Calculated properties

Formula; Symmetry; System; Functional; Remark; Result
Y₄Au₃Zn (110); P4/mmm, tetragonal; 12.6 Å thick; HSE06; -; electronic density of states near the Fermi level (within about 0.2 eV) 0.585 states/eV per atom
PdCu4Sb; F-43m; neutral Sb-on-Cu antisite, 24-atom cell, from the pure elements; r2SCAN+SOC; -; defect formation energy 0.6 eV
WRh4Pt4; I4/mmm; (100) surface, 8.2 Å film; rMS-RPBEl; -; electronic density of states near the Fermi level (within about 0.2 eV) 1.497 states/eV per atom
Zr₅SnSb₂; C2/c, monoclinic; neutral vacant Zr site (VZr) (site 1 of 3), supercell size: 32 atoms; PBEsol; -; electronic density of states near the Fermi level (within about 0.4 eV) 0.771 states/eV per atom
ordered W₀.₅Mo₀.₅S₁.₅Se₀.₅; P2/m, monoclinic; -; r2SCAN+D3(BJ); doubtful; electron band mass 0.61 mₑ
Zr₂Ta₃Si₄; P2₁/c, monoclinic; -; rMS-RPBEl; -; electronic density of states near the Fermi level (within about 0.4 eV) 0.344 states/eV per atom
Y₄Lu₄C₃N; C2/m, monoclinic; -; PBEsol; -; "electronic density of states near the Fermi level (within about 0.4 eV) 0.733 states/eV per atom; alloy formation enthalpy from the R3̄m parent compounds Y₈C₃N and Lu₈C₃N 2.435 meV atom⁻¹"
NbVC; P3m1; neutral Nb-on-V antisite (site 2 of 3), 36-atom cell, from the pure elements; HSE06; doubtful: it includes the strain energy of another functional's geometry; defect formation energy -0.2 eV
CrZrCN; R3m; (11-20) surface, 9.4 Å film; PBEsol; "not the ground state; doubtful"; "nearest-neighbor distance averaged over all atoms 1.986 Å; separation of the film's two opposite outermost atomic planes 7.749 Å; shortest interatomic contact 1.831 Å"
CaOBr; C2/m, monoclinic; 2D slab, 1-layer; rVV10; -; ionization potential 7.5 eV
YGa4Al; Pmma; -; r2SCAN; doubtful; unit cell dimension a 6.146 Å
Ba₂NiZn; R3m, rhombohedral; -; SevenNet-0 (machine-learned potential); -; "Hill-averaged shear modulus GH 7.04 GPa; polycrystalline Young's modulus (Hill) 18.34 GPa; elastic tensor component C11 29.48 GPa; elastic tensor component C12 10.91 GPa; elastic tensor component C13 8.10 GPa; elastic tensor component C33 26.05 GPa"
Zr₂TaSnSe₈; Pm, monoclinic; 2D slab, 2 ML; rVV10; -; electronic density of states near the Fermi level (within about 0.2 eV) 0.272 states/eV per atom
Al₂Se₃ (110); Imm2, orthorhombic; 14.5 Å thick; r2SCAN; -; surface energy 0.4 J/m2
ordered PbS₀.₂₅Se₀.₇₅ (010); C2/m, monoclinic; 6.4 Å thick; SCAN; -; ionization potential 4.6 eV
CsCl-type CoSi; -; substitutional Nb on the Co site (NbCo), doped with 6.25% niobium; HSE06; -; "electronic density of states near the Fermi level (within about 0.4 eV) 0.155 states/eV per atom; spin polarization near EF 30.82 %"
In₄GaNAs₄ (100); I4̄, tetragonal; 9.1 Å thick; LDA; -; ionization potential 5.0 eV
ordered Sn₀.₈Ge₀.₂SSe; Cm, monoclinic; 2D slab, 1-layer; HSE06+D3; -; cleavage energy Ecl 0.2 J/m2
ZrV6MnFe; Cm; -; HSE06; doubtful: it includes the strain energy of another functional's geometry; enthalpy of formation 0.2 eV atom⁻¹
MgCN₂; -; (112̄0)-oriented slab, roughly 8 Å in thickness, outermost Mg sites occupied by Ba; HISS+SOC; -; ionization potential 3.5 eV
InGaBi2; I-42d; -; PBEsol; -; volume per atom 35 Å³ per atom
YAgS₂; -; (001)-oriented slab, approximately 12 Å thick, indexed in the ordered unit cell, with O on the outermost S sites; PBEsol; -; electron affinity 2.7 eV
CrAu₈Ag₂ (001); P1̄, triclinic; 22.7 Å thick; r2SCAN; not the ground state; "electronic density of states near the Fermi level (within about 0.2 eV) 0.296 states/eV per atom; spin polarization near EF 12.24 %; largest single-site spin moment (m_max) 3.915 μB"
Sc₂IrCoGa₄ (010); Amm2, orthorhombic; 10.2 Å thick; PET-OMat-S (machine-learned potential); -; surface energy 1.5 J/m2